Task: estimate the LAK result for a neutral vacant In site in a sheet of InSbSe₃ (35-atom supercell, referenced to the pure elements) (remark: doubtful: it includes the strain energy of another functional's geometry).
Answer: formation enthalpy 3.84 eV

Task: estimate the PBE+D4 result for a neutral vacant Te site in In₄TeSeS₂ (P3m1, no. 156) (32-atom supercell, referenced to the pure elements) (remark: doubtful: it includes the strain energy of another functional's geometry).
Answer: formation enthalpy 1.31 eV

Task: estimate the LDA result for a neutral O vacancy (site 4 of 4) in Ba3TaTi2O9 (P4/mmm) (30-atom cell, from the pure elements) (remark: doubtful: it includes the strain energy of another functional's geometry).
Answer: formation enthalpy 6.60 eV

Task: estimate the r2SCAN result for neutral antisite B on the P sublattice in AlBNP (P3m1, no. 156) (36-atom supercell, referenced to the pure elements) (remark: doubtful: it includes the strain energy of another functional's geometry).
Answer: formation enthalpy 2.29 eV

Task: estimate the PBEsol result for a neutral Ge vacancy (next to 3 Co and 6 Ti) in Ti3Co3Ge2Si (P3) (27-atom cell, from the pure elements).
Answer: formation enthalpy 3.21 eV

Q: What does MACE-MPA-0 (machine-learned potential) give for a neutral In interstitial in InGa2Al3N6 (P3m1) (36-atom cell, from the pure elements)?
A: The formation enthalpy is 6.17 eV.

Task: estimate the optB88-vdW result for a neutral Bi-on-Au antisite in Au2Bi (Fd-3m) (24-atom cell, Bi-rich) (remark: doubtful: it includes the strain energy of another functional's geometry).
Answer: formation enthalpy 2.04 eV

Task: estimate the r2SCAN result for a neutral Si vacancy (site 1 of 2) in TaSi2 (P3212) (27-atom cell, Si-rich).
Answer: formation enthalpy 2.11 eV

Task: estimate the GFN1-xTB (tight binding) result for a neutral monovacancy (site 3 of 4) in Si (P1̄, no. 2) (32-atom supercell, referenced to the pure elements).
Answer: formation enthalpy 1.95 eV

Task: estimate the LDA result for a neutral vacant Ti site (site 2 of 2) in Zr₃Ti₄N₇ (zirconium titanium nitride) (C2/m, no. 12) (42-atom supercell, referenced to the pure elements) (remark: doubtful: it includes the strain energy of another functional's geometry).
Answer: formation enthalpy 3.84 eV

Task: estimate the r2SCAN+rVV10 result for a neutral vacant Te site (next to 3 Sb) in BiSb₃S₃Te₃ (Cm, no. 8) (30-atom supercell, referenced to the pure elements) (remark: doubtful: it includes the strain energy of another functional's geometry).
Answer: formation enthalpy 1.33 eV

Q: What does r2SCAN+D3(BJ) give for a neutral vacant O site (site 1 of 4) in Te₆O₁₁Br₂ (Cmcm, no. 63) (38-atom supercell, referenced to the pure elements) (remark: doubtful: it includes the strain energy of another functional's geometry)?
A: The formation enthalpy is 2.89 eV.

Q: What does PET-OMAD-S (machine-learned potential) give for a neutral Ga-on-Sb antisite in GaSb (P3m1) (36-atom cell, Sb-rich)?
A: The formation enthalpy is 1.43 eV.

Q: What does LDA give for neutral antisite Se on the Te sublattice (site 1 of 3) in ordered WSe₁.₂₅Te₀.₇₅ (P1, no. 1) (24-atom supercell, referenced to the pure elements) (remark: doubtful: it includes the strain energy of another functional's geometry)?
A: The formation enthalpy is -0.57 eV.

Q: What does PET-MAD-S 1.6 (machine-learned potential) give for a neutral F interstitial in CuAu-ordered Ga2AsSb (P-4m2) (32-atom cell, from the pure elements)?
A: The formation enthalpy is -2.01 eV.

Q: What does LDA give for neutral antisite Si on the C sublattice (site 1 of 2) in 4H-SiC (supercell of 32 atoms, under carbon-rich conditions) (remark: doubtful: it includes the strain energy of another functional's geometry)?
A: The formation enthalpy is 4.62 eV.